{"compound": "3C-SiC", "space_group": "F-43m", "system": "Cd substituting for Si, 1 in 27", "experiment": "undoped SiC (3C, F-43m): band gap = 2.2 eV (298 K)", "method": "PBE0", "calculated largest spacing between adjacent energy levels near the Fermi level [eV]": 0.858, "calculated occupied-unoccupied gap [eV]": 0.000, "total magnetic moment per cell [Bohr magnetons]": 2, "highest spin moment of any atom [Bohr magnetons]": 0.195}
{"compound": "Zr4ScSe8", "space_group": "R-3m, no. 166", "method": "optB88-vdW", "density of states within about 0.4 eV of the Fermi energy [states/eV per atom]": 0.450}
{"compound": "AuCa2O2Br (11-20)", "space_group": "R-3m, no. 166", "system": "9.4 Å film", "method": "HISS+SOC", "E_vac − E_VBM [eV]": 5.3}
{"compound": "AgNiLaSi2 (100)", "space_group": "P4/nmm, no. 129", "system": "4.2 Å film", "method": "r2SCAN", "surface energy [J m⁻²]": 1.3}
{"compound": "Al5CoSc3", "space_group": "Amm2, no. 38", "method": "LDA", "density of states within about 0.4 eV of the Fermi energy [states/eV per atom]": 0.558}
{"compound": "Ga5InSe2S4", "space_group": "Cm, no. 8", "system": "tellurium substituting for selenium (TeSe) (site 2 of 2), 1 in 6", "method": "r2SCAN+D4", "remark": "doubtful: it includes the strain energy of another functional's geometry", "energy of substitution [eV]": 0.7}
{"compound": "CdAs2", "space_group": "I4122", "system": "Au substituting for Cd, 1 in 8", "method": "HSE06", "remark": "doubtful: it includes the strain energy of another functional's geometry", "energy of substitution [eV]": 1.2}
{"compound": "RuRb2Cl5Br", "space_group": "I4mm, no. 107", "method": "PBEsol", "bulk modulus B0 [GPa]": 14}
{"compound": "Mo5Nb7", "space_group": "Cmmm, no. 65", "system": "neutral molybdenum vacancy (VMo) (next to 8 Nb), 24-atom cell", "method": "r2SCAN", "average outward movement of the atoms coordinating the defect site [Å]": -0.027, "largest host-atom relaxation distance [Å]": 0.028}
{"compound": "InGa4AlSb6", "space_group": "Cm", "system": "neutral Sb vacancy (site 4 of 4), 36-atom cell, from the pure elements", "method": "PET-OMat-S (machine-learned potential)", "ΔEf [eV]": 2.4}
{"compound": "Al12NbTi6Ta5", "space_group": "I4/mmm, no. 139", "method": "PET-OMAD-S (machine-learned potential)", "G_VRH [GPa]": 64.93, "Hill Young's modulus EH [GPa]": 167.0, "maximum phonon frequency at Γ (simulation cell) [cm-1]": 348.4, "formation energy referenced to the P4/mmm phases of TiNbAl2 and TaTiAl2 [meV atom⁻¹]": -0.025, "VRH Poisson's ratio": 0.286}
{"compound": "AgRuCa2O6", "space_group": "R3, no. 146", "method": "PBEsol", "highest spin moment of any atom [Bohr magnetons]": 0.703}